Relaxed structures from a DFT study of interstitial H near the interface of amorphous SiO2 on β-Ga2O3(-201)

They can include metastable forms and reference structures, such as a clean host or a free molecule. Learned potentials proposed many of the starting structures, and made any amorphous part.

A periodic cell (Ga60HO156Si33, charge -1), relaxed in r2SCAN:
250
Lattice="10.5862 0 0 0.3246 10.5813 0 0 0 27.0751" pbc="T T T"
Ga 8.037 0.6 0.395
Ga 1.922 4.846 0.378
Ga 4.205 6.797 0.351
Ga 10.277 2.967 0.644
O 9.812 1.142 0.829
O 8.094 9.4 0.924
O 1.473 3.143 1.023
O 5.911 7.178 0.966
O 3.639 5.227 1.094
O 2.039 0.316 1.201
O 8.875 6.494 1.151
O 10.762 8.852 1.271
O 3.098 8.005 1.382
Ga 6.426 8.852 1.378
O 6.979 1.626 1.453
O 4.161 2.402 1.484
O 6.4 4.458 1.523
O 5.164 10.113 1.536
O 0.881 5.908 1.593
O 9.186 3.765 1.848
Ga 0.193 0.09 2.253
Ga 2.48 2.178 2.337
Ga 4.632 4.109 2.272
Ga 9.082 8.445 2.305
Ga 5.326 1.214 2.357
Ga 7.491 3.198 2.384
Ga 6.707 6.097 2.362
Ga 1.543 7.464 2.37
Ga 3.545 9.605 2.429
Ga 9.797 5.441 2.556
O 7.265 8.025 3.035
O 0.812 1.572 3.264
O 1.742 9.298 3.316
O 9.58 10.052 3.279
O 3.497 0.75 3.437
O 10.129 7.27 3.423
O 5.814 2.857 3.494
O 3.059 3.625 3.485
O 8.044 5.361 3.531
O 5.22 5.668 3.495
O 6.384 0.099 3.674
O 4.57 8.54 3.698
O 8.523 2.254 3.783
O 0.196 4.423 3.841
O 2.379 6.52 3.788
Ga 8.068 0.558 4.201
Ga 10.244 2.712 4.17
Ga 1.929 4.801 4.253
Ga 4.107 6.858 4.264
Ga 6.225 9.039 4.287
Ga 1.578 9.4 5.2
Ga 3.434 0.943 5.275
Ga 5.619 3.078 5.292
Ga 7.802 5.226 5.335
Ga 9.979 7.292 5.284
O 5.108 1.405 5.904
O 7.296 3.56 5.928
O 1.062 7.763 5.877
O 3.239 9.847 5.857
O 0.088 0.014 6.015
O 9.484 5.657 5.972
O 8.765 8.488 6.009
O 7.908 0.684 6.086
O 2.291 2.133 6.101
O 10.125 2.802 6.083
O 4.471 4.25 6.12
O 1.73 4.915 6.13
O 6.617 6.412 6.083
O 3.883 7.029 6.119
O 6.044 9.159 6.112
Ga 9.427 10.017 7.038
Ga 6.122 0.351 7.133
Ga 0.729 1.543 7.068
Ga 8.34 2.444 7.075
Ga 2.926 3.66 7.133
Ga 10.55 4.529 7.115
Ga 5.081 5.791 7.124
Ga 2.119 6.659 7.091
Ga 7.233 7.917 7.128
Ga 4.258 8.799 7.117
O 9.533 1.2 8.09
O 3.312 5.414 8.145
O 5.467 7.55 8.12
O 2.715 8.194 8.131
O 7.641 9.66 8.104
O 4.885 10.344 8.145
O 6.814 1.859 8.204
O 1.136 3.305 8.173
O 8.992 3.922 8.212
O 0.583 6.064 8.167
O 1.719 0.489 8.344
O 8.268 6.817 8.345
O 10.43 8.948 8.28
O 3.943 2.612 8.409
O 6.119 4.722 8.363
Ga 9.974 7.263 8.836
Ga 7.809 5.132 8.917
Ga 1.54 9.387 8.863
Ga 3.401 0.939 8.979
Ga 5.628 3.054 8.978
Ga 9.356 1.35 9.919
Ga 0.965 3.428 10.036
Ga 3.142 5.531 9.984
Ga 5.278 7.68 9.967
Ga 7.434 9.83 9.956
O 6.993 8.11 10.449
O 9.152 10.268 10.439
O 4.827 5.984 10.508
O 0.411 1.782 10.606
O 2.637 3.89 10.639
O 9.837 7.312 10.7
O 4.195 8.926 10.706
O 1.332 9.431 10.706
O 5.983 0.371 10.839
O 3.157 1.147 10.801
O 5.616 3.239 10.845
O 7.673 5.2 10.802
O 2.045 6.776 10.783
O 10.374 4.579 10.947
O 8.322 2.298 11.268
Ga 7.996 7.039 11.612
Ga 10.233 9.175 11.608
Ga 0.511 6.184 11.698
Ga 5.753 4.927 11.814
Ga 2.704 8.374 11.758
Ga 1.499 0.698 11.904
Ga 6.425 1.848 11.991
Ga 3.557 2.801 12.012
Ga 8.786 4.14 11.991
Ga 4.673 10.455 11.966
O 8.673 8.643 12.492
O 10.396 0.164 12.662
O 6.388 6.471 12.659
O 2.947 10.007 12.71
O 4.766 1.589 12.808
O 0.709 7.858 12.842
Ga 9.135 1.409 12.901
O 1.942 2.306 12.941
O 4.213 4.417 12.859
O 1.427 5.165 13.037
O 8.978 5.946 12.963
O 3.659 7.292 13.027
O 6.973 3.687 13.181
O 5.705 9.382 13.205
O 7.493 0.752 13.352
O 9.69 3.101 13.359
Ga 7.488 9.518 13.54
Ga 3.108 5.684 13.594
Ga 0.851 3.536 13.738
Ga 5.396 7.64 13.731
Si 8.403 6.576 14.428
Si 0.551 7.883 14.471
O 7.383 7.859 14.549
Si 6.97 3.872 14.833
O 0.851 9.386 14.948
O 1.658 6.873 15.088
O 9.771 7.221 15.057
O 7.779 5.258 15.176
O 4.83 7.234 15.416
O 7.637 2.555 15.526
O 5.48 3.969 15.512
O 0.735 4.186 15.454
O 9.22 0.379 15.636
O 3.131 5.157 15.667
Si 1.49 5.498 15.958
Si 0.459 10.443 16.095
O 1.107 1.157 16.284
Si 8.067 1.267 16.391
O 3.209 2.791 16.446
Si 4.161 4.092 16.418
Si 4.833 8.033 16.774
O 3.885 9.377 16.844
O 6.809 0.363 16.886
O 6.354 8.487 17.179
Si 2.07 2.013 17.298
O 0.916 5.928 17.383
O 0.498 9.558 17.437
O 8.85 1.727 17.719
O 4.471 4.572 17.942
O 4.212 7.141 17.998
Si 6.717 9.816 18.013
O 2.952 1.049 18.224
O 7.996 4.141 18.216
O 1.234 2.954 18.326
Si 3.774 10.114 18.297
O 9.098 6.409 18.714
Si 4.828 5.909 18.828
Si 10.721 6.266 18.762
O 5.327 10.162 18.834
Si 8.371 2.721 18.879
O 6.428 6.148 18.862
Si 0.973 9.205 18.942
O 7.968 9.574 19.023
Si 7.848 5.466 19.144
O 2.564 9.419 19.149
O 0.704 7.66 19.295
O 7.013 2.168 19.581
Si 0.557 3.443 19.73
O 0.499 5.058 19.753
O 10.54 10.111 19.833
O 9.644 2.844 19.859
O 4.235 5.885 20.33
Si 8.991 9.815 20.27
O 7.864 4.986 20.69
O 8.124 0.475 21.13
Si 6.922 1.539 21.087
O 1.325 3.031 21.06
O 5.504 0.81 21.345
O 9.076 8.552 21.278
O 3.324 10.237 21.708
Si 4.321 5.582 21.943
O 3.518 2.285 22.04
O 7.272 2.736 22.103
Si 7.25 4.356 22.066
Si 4.105 0.805 22.162
O 5.68 4.732 22.173
Si 2.301 3.297 22.317
O 2.972 4.763 22.322
O 0.873 8.76 22.476
Si 9.818 8.62 22.732
Si 2.135 9.761 22.779
O 4.377 6.873 22.918
O 1.133 0.578 23.182
O 8.214 4.879 23.245
O 9.372 7.268 23.498
O 9.245 9.935 23.5
O 4.412 0.599 23.735
O 1.478 3.034 23.706
O 6.711 6.794 23.902
O 2.99 9.211 24.027
Si 8.209 6.275 24.082
Si 0.886 1.659 24.345
Si 5.212 7.227 24.308
O 5.483 8.821 24.532
Si 4.335 9.914 24.645
O 9.889 1.56 24.665
Si 8.977 0.203 24.884
O 4.469 6.679 25.612
O 7.67 0.684 25.67
O 1.623 1.283 25.745
O 8.394 6.067 25.652
O 9.95 9.694 25.903
H 2.113 5.222 25.981
O 4.044 10.395 26.156
O 10.632 7.164 26.325
O 1.783 9.236 26.353
O 10.201 4.517 26.648
Si 2.199 0.062 26.66
Si 0.318 8.693 26.697
Si 9.549 5.998 26.776

A periodic cell (Ga60HO156Si33, charge +1), relaxed in HSE06:
250
Lattice="10.5862 0 0 0.3246 10.5813 0 0 0 27.0751" pbc="T T T"
Ga 4.113 6.827 0.302
Ga 7.992 0.601 0.387
H 4.275 2.372 0.454
Ga 10.268 2.904 0.639
Ga 1.755 4.788 0.706
O 9.772 1.129 0.863
O 3.523 5.152 0.862
O 5.825 7.183 0.923
O 8.047 9.411 0.927
O 1.451 3.029 1.093
O 8.961 6.535 1.065
O 2.085 0.359 1.211
Ga 6.378 8.846 1.337
O 10.761 8.898 1.275
O 6.907 1.647 1.418
O 4.165 2.395 1.409
O 3.047 8.001 1.379
O 6.28 4.478 1.497
O 5.15 10.14 1.54
O 9.073 3.863 1.58
O 0.832 6.002 1.687
Ga 0.129 0.071 2.285
Ga 7.449 3.235 2.299
Ga 4.569 4.192 2.318
Ga 6.618 6.124 2.337
Ga 9.04 8.457 2.287
Ga 2.388 2.084 2.432
Ga 1.491 7.556 2.44
Ga 3.531 9.606 2.398
Ga 5.37 1.165 2.467
Ga 9.698 5.47 2.551
O 7.209 7.996 2.984
O 0.761 1.524 3.316
O 2.982 3.673 3.329
O 1.733 9.33 3.323
O 9.534 10.046 3.28
O 3.523 0.829 3.422
O 5.101 5.722 3.412
O 10.047 7.287 3.423
O 5.705 2.864 3.453
O 7.961 5.309 3.456
O 8.518 2.265 3.647
O 6.407 0.068 3.673
O 0.166 4.358 3.699
O 4.558 8.558 3.664
O 2.354 6.51 3.759
Ga 8.07 0.589 4.218
Ga 10.202 2.696 4.216
Ga 1.86 4.811 4.244
Ga 4.047 6.909 4.286
Ga 6.218 9.013 4.293
Ga 1.548 9.431 5.24
Ga 3.423 0.948 5.313
Ga 5.6 3.076 5.296
Ga 7.777 5.232 5.311
Ga 9.941 7.329 5.301
O 7.295 3.543 5.837
O 1.05 7.764 5.821
O 3.239 9.843 5.807
O 5.115 1.39 5.854
O 9.481 5.641 5.863
O 0.056 0.043 6.011
O 6.585 6.424 6.022
O 8.728 8.518 5.993
O 7.906 0.717 6.068
O 2.261 2.152 6.064
O 10.095 2.812 6.072
O 4.436 4.26 6.069
O 1.693 4.911 6.089
O 3.856 7.037 6.112
O 6.022 9.157 6.097
Ga 6.098 0.363 7.149
Ga 0.701 1.566 7.091
Ga 8.302 2.464 7.092
Ga 2.896 3.675 7.131
Ga 10.509 4.55 7.113
Ga 5.055 5.796 7.113
Ga 2.087 6.674 7.091
Ga 7.204 7.926 7.125
Ga 4.238 8.81 7.131
Ga 9.394 10.043 7.06
O 9.503 1.228 8.095
O 8.946 3.965 8.146
O 3.277 5.419 8.117
O 0.536 6.093 8.099
O 5.447 7.55 8.098
O 2.677 8.22 8.084
O 7.617 9.682 8.088
O 4.846 10.369 8.101
O 6.767 1.892 8.153
O 1.106 3.319 8.151
O 10.425 8.944 8.236
O 1.713 0.487 8.306
O 6.11 4.717 8.303
O 8.265 6.811 8.279
O 3.931 2.611 8.364
Ga 9.947 7.28 8.841
Ga 7.779 5.155 8.918
Ga 1.516 9.399 8.867
Ga 3.377 0.953 8.982
Ga 5.599 3.074 8.979
Ga 9.363 1.33 9.949
Ga 0.964 3.421 10.043
Ga 3.137 5.52 9.984
Ga 5.28 7.66 9.971
Ga 7.442 9.809 9.971
O 7.007 8.076 10.388
O 9.171 10.231 10.389
O 4.835 5.953 10.458
O 0.435 1.762 10.567
O 2.646 3.868 10.6
O 9.832 7.298 10.684
O 4.193 8.911 10.677
O 1.322 9.409 10.692
O 5.988 0.363 10.815
O 3.154 1.141 10.787
O 5.639 3.24 10.824
O 7.677 5.197 10.78
O 2.035 6.765 10.756
O 10.37 4.571 10.926
O 8.33 2.281 11.266
Ga 7.98 7.033 11.615
Ga 10.231 9.165 11.615
Ga 0.507 6.177 11.693
Ga 2.707 8.363 11.742
Ga 5.738 4.916 11.818
Ga 1.496 0.699 11.914
Ga 6.43 1.836 11.978
Ga 3.542 2.799 12.028
Ga 8.78 4.133 11.985
Ga 4.671 10.449 11.955
O 8.643 8.651 12.446
O 10.383 0.171 12.63
O 6.367 6.478 12.617
O 2.946 9.999 12.678
O 4.764 1.585 12.774
O 4.193 4.42 12.833
O 0.694 7.856 12.832
Ga 9.127 1.406 12.945
O 1.927 2.308 12.925
O 8.966 5.944 12.944
O 1.429 5.152 13.01
O 3.657 7.273 12.997
O 6.974 3.683 13.168
O 5.705 9.367 13.169
O 7.485 0.737 13.335
O 9.694 3.1 13.342
Ga 7.479 9.507 13.536
Ga 3.095 5.685 13.61
Ga 0.846 3.541 13.742
Ga 5.385 7.636 13.719
Si 8.408 6.566 14.419
O 7.386 7.844 14.516
Si 0.55 7.879 14.466
Si 6.977 3.862 14.827
O 9.771 7.215 15.039
O 0.849 9.377 14.951
O 1.658 6.855 15.056
O 7.786 5.248 15.156
O 0.747 4.189 15.447
O 4.825 7.251 15.401
O 7.643 2.544 15.514
O 5.489 3.971 15.495
O 9.253 0.404 15.622
O 3.141 5.157 15.647
Si 1.502 5.496 15.954
Si 0.478 10.444 16.1
O 1.144 1.142 16.293
Si 8.095 1.272 16.397
O 3.225 2.798 16.43
Si 4.176 4.095 16.409
Si 4.85 8.039 16.765
O 3.898 9.373 16.843
O 6.854 0.356 16.899
O 6.375 8.491 17.144
Si 2.112 2.004 17.296
O 0.943 5.937 17.373
O 0.499 9.565 17.442
O 8.893 1.737 17.709
O 4.487 4.582 17.927
O 4.25 7.146 17.996
Si 6.74 9.8 18.006
O 3.019 1.058 18.209
O 8.078 4.15 18.193
O 1.288 2.944 18.331
Si 3.801 10.113 18.291
O 9.141 6.422 18.718
Si 4.868 5.911 18.812
O 6.467 6.133 18.827
Si 10.761 6.272 18.76
O 5.352 10.134 18.829
Si 8.437 2.736 18.871
Si 0.986 9.211 18.941
O 7.978 9.534 19.026
Si 7.893 5.47 19.111
O 2.572 9.456 19.147
O 0.75 7.662 19.293
O 7.072 2.2 19.568
Si 0.616 3.448 19.724
O 0.548 5.059 19.741
O 10.537 10.089 19.843
O 9.708 2.842 19.858
O 4.296 5.891 20.329
Si 8.988 9.797 20.271
O 7.888 4.976 20.652
O 8.09 0.45 21.123
Si 6.936 1.559 21.056
O 1.405 3.054 21.056
O 5.476 0.9 21.281
O 9.083 8.56 21.318
O 3.305 10.291 21.742
Si 4.382 5.591 21.933
Si 7.287 4.352 22.021
O 7.312 2.736 22.092
Si 4.133 0.82 22.171
O 3.526 2.294 22.226
O 5.725 4.729 22.174
Si 2.325 3.343 22.342
O 3.024 4.798 22.346
O 0.867 8.802 22.551
Si 9.807 8.659 22.766
Si 2.143 9.793 22.818
O 4.505 6.873 22.928
O 8.247 4.921 23.18
O 1.162 0.598 23.292
O 9.258 9.998 23.518
O 9.311 7.347 23.581
O 4.575 0.489 23.693
O 1.445 3.111 23.717
O 3.033 9.216 24.037
Si 8.259 6.225 24.129
O 6.728 6.662 24.265
Si 0.892 1.736 24.374
Si 5.206 7.163 24.388
Si 4.384 9.895 24.647
O 9.904 1.613 24.741
O 5.476 8.741 24.716
Si 8.978 0.255 24.892
O 8.707 5.794 25.609
O 4.283 6.617 25.587
O 7.667 0.739 25.676
O 1.635 1.428 25.806
O 9.915 9.73 25.935
O 4.056 10.517 26.119
O 10.79 7.238 26.315
O 1.789 9.363 26.346
Si 2.221 0.166 26.649
O 10.708 4.639 26.728
Si 0.347 8.784 26.697
Si 9.77 6.04 26.769

A periodic cell (Ga60HO156Si33, net moment 1 μB), relaxed in HSE06:
250
Lattice="10.5862 0 0 0.3246 10.5813 0 0 0 27.0751" pbc="T T T"
Ga 4.111 6.853 0.429
Ga 8.031 0.638 0.46
Ga 6.284 9.01 0.612
Ga 10.295 2.901 0.715
Ga 1.772 4.783 0.725
O 3.527 5.173 0.849
O 9.822 1.117 0.856
O 5.805 7.272 1.009
O 8.032 9.461 1.012
O 1.464 3.042 1.135
O 8.973 6.532 1.064
O 2.079 0.346 1.234
O 10.76 8.912 1.297
O 6.968 1.727 1.431
O 3.002 8.037 1.399
O 4.149 2.411 1.518
O 6.308 4.575 1.512
O 5.159 10.14 1.53
O 9.093 3.883 1.592
O 0.833 6.007 1.685
Ga 0.161 0.074 2.341
Ga 5.359 1.224 2.341
Ga 4.598 4.118 2.266
Ga 2.507 2.122 2.444
Ga 7.453 3.33 2.361
Ga 6.597 6.216 2.416
Ga 8.927 8.499 2.389
Ga 3.572 9.618 2.43
Ga 1.435 7.584 2.466
Ga 9.698 5.485 2.56
O 7.313 7.883 3.21
O 0.794 1.556 3.319
O 9.525 10.083 3.314
O 2.994 3.712 3.42
O 5.073 5.721 3.423
O 10.071 7.31 3.428
O 1.707 9.345 3.357
O 3.487 0.76 3.477
O 5.8 2.917 3.488
O 7.971 5.249 3.475
O 6.369 0.14 3.661
O 8.55 2.304 3.677
O 0.155 4.398 3.742
O 4.523 8.57 3.71
O 2.315 6.557 3.795
Ga 8.027 0.646 4.199
Ga 10.241 2.708 4.224
Ga 6.222 9.043 4.189
Ga 1.857 4.842 4.261
Ga 4.032 6.91 4.287
Ga 3.432 0.942 5.32
Ga 5.61 3.093 5.295
Ga 7.795 5.224 5.317
Ga 9.955 7.329 5.3
Ga 1.557 9.434 5.253
O 5.106 1.423 5.895
O 7.297 3.557 5.899
O 9.483 5.66 5.905
O 1.046 7.782 5.872
O 3.225 9.856 5.873
O 0.073 0.049 6.041
O 8.767 8.516 6.034
O 7.908 0.728 6.074
O 2.279 2.148 6.106
O 10.114 2.824 6.094
O 4.453 4.261 6.113
O 1.696 4.925 6.121
O 6.604 6.4 6.061
O 3.858 7.035 6.128
O 6.039 9.169 6.056
Ga 6.112 0.357 7.117
Ga 0.717 1.571 7.098
Ga 8.312 2.467 7.099
Ga 2.91 3.677 7.135
Ga 10.523 4.557 7.124
Ga 5.069 5.798 7.115
Ga 2.097 6.68 7.106
Ga 7.211 7.937 7.084
Ga 4.259 8.81 7.115
Ga 9.408 10.049 7.05
O 9.511 1.234 8.104
O 3.283 5.424 8.138
O 0.545 6.098 8.14
O 5.459 7.563 8.1
O 2.701 8.216 8.121
O 7.623 9.688 8.088
O 4.87 10.364 8.12
O 6.786 1.88 8.186
O 1.114 3.328 8.176
O 8.962 3.965 8.183
O 1.711 0.503 8.348
O 6.104 4.732 8.349
O 8.252 6.836 8.31
O 10.423 8.972 8.279
O 3.929 2.625 8.404
Ga 9.944 7.296 8.831
Ga 7.784 5.166 8.91
Ga 1.53 9.402 8.868
Ga 3.394 0.951 8.978
Ga 5.613 3.069 8.975
Ga 9.357 1.345 9.937
Ga 7.429 9.833 9.948
Ga 0.962 3.432 10.045
Ga 3.138 5.532 9.984
Ga 5.277 7.685 9.955
O 6.992 8.11 10.424
O 9.147 10.264 10.427
O 4.824 5.988 10.488
O 0.414 1.785 10.601
O 2.634 3.893 10.634
O 9.829 7.315 10.691
O 4.195 8.925 10.697
O 1.324 9.424 10.706
O 5.984 0.371 10.836
O 3.154 1.151 10.796
O 5.63 3.249 10.835
O 7.672 5.212 10.791
O 2.044 6.773 10.788
O 10.372 4.583 10.949
O 8.322 2.301 11.27
Ga 7.983 7.046 11.608
Ga 10.225 9.179 11.61
Ga 0.502 6.194 11.692
Ga 2.706 8.38 11.747
Ga 5.745 4.934 11.804
Ga 1.494 0.705 11.91
Ga 6.421 1.85 11.981
Ga 3.546 2.802 12.016
Ga 8.78 4.149 11.985
Ga 4.668 10.461 11.958
O 8.657 8.649 12.474
O 10.384 0.175 12.648
O 6.375 6.48 12.644
O 2.944 10.012 12.694
O 4.762 1.595 12.79
O 4.204 4.424 12.841
O 0.689 7.864 12.843
Ga 9.125 1.419 12.904
O 1.932 2.315 12.937
O 1.414 5.172 13.036
O 8.961 5.954 12.955
O 3.651 7.296 13.024
O 6.969 3.694 13.181
O 5.696 9.384 13.193
O 7.489 0.754 13.347
O 9.685 3.108 13.35
Ga 7.475 9.524 13.522
Ga 3.097 5.687 13.569
Ga 0.839 3.545 13.733
Ga 5.387 7.646 13.722
Si 8.391 6.585 14.415
Si 0.534 7.887 14.47
O 7.375 7.866 14.531
Si 6.968 3.882 14.827
O 9.756 7.226 15.05
O 0.835 9.387 14.96
O 1.641 6.878 15.084
O 7.772 5.268 15.167
O 4.826 7.258 15.414
O 7.629 2.568 15.532
O 5.481 3.983 15.511
O 0.745 4.187 15.452
O 9.231 0.408 15.642
O 3.13 5.17 15.659
Si 1.49 5.504 15.946
Si 0.461 10.455 16.098
O 1.125 1.155 16.3
Si 8.075 1.288 16.394
Si 4.163 4.113 16.41
O 3.217 2.81 16.454
Si 4.839 8.054 16.765
O 3.887 9.391 16.843
O 6.828 0.38 16.907
O 6.359 8.507 17.162
Si 2.09 2.019 17.298
O 0.923 5.929 17.376
O 0.484 9.582 17.447
O 8.866 1.751 17.717
O 4.476 4.599 17.935
O 4.234 7.171 18.007
Si 6.719 9.823 18.008
O 2.984 1.067 18.223
O 8.044 4.172 18.201
O 1.262 2.954 18.34
Si 3.781 10.126 18.289
O 9.121 6.437 18.724
Si 4.848 5.93 18.811
Si 10.742 6.281 18.751
O 5.331 10.156 18.834
Si 8.405 2.754 18.867
O 6.446 6.159 18.854
Si 0.971 9.219 18.937
O 7.958 9.559 19.031
Si 7.872 5.49 19.122
O 2.559 9.454 19.146
O 0.731 7.67 19.289
O 7.041 2.222 19.571
Si 0.582 3.465 19.723
O 0.52 5.076 19.747
O 10.526 10.097 19.849
O 9.672 2.864 19.859
O 4.269 5.907 20.332
Si 8.975 9.816 20.269
O 7.871 4.998 20.667
O 8.085 0.475 21.119
Si 6.923 1.574 21.055
O 1.354 3.073 21.066
O 5.467 0.902 21.279
O 9.053 8.582 21.318
O 3.276 10.307 21.698
Si 4.355 5.579 21.923
Si 7.267 4.364 22.029
Si 4.094 0.846 22.12
O 7.292 2.749 22.095
O 3.504 2.323 22.153
O 5.699 4.729 22.174
Si 2.288 3.352 22.34
O 2.993 4.809 22.348
O 0.841 8.822 22.524
Si 9.779 8.678 22.768
Si 2.125 9.79 22.785
O 4.504 6.858 22.94
O 8.195 4.94 23.205
O 1.218 0.589 23.338
O 9.228 10.005 23.526
O 9.3 7.35 23.558
O 4.505 0.528 23.659
O 1.435 3.1 23.716
O 3.065 9.14 23.947
Si 8.277 6.233 24.164
O 6.742 6.729 24.314
Si 0.902 1.731 24.416
Si 5.191 7.098 24.393
O 5.504 8.814 24.619
Si 4.282 9.962 24.607
O 9.915 1.576 24.744
Si 8.977 0.23 24.934
H 6.085 8.928 25.472
O 8.744 5.813 25.619
O 4.302 6.761 25.646
O 7.672 0.713 25.717
O 1.668 1.457 25.824
O 9.893 9.666 25.923
O 4.029 10.477 26.093
O 0.239 7.238 26.326
O 1.763 9.414 26.309
Si 2.211 0.192 26.7
O 0.147 4.636 26.722
Si 0.353 8.783 26.738
Si 9.813 6.037 26.808
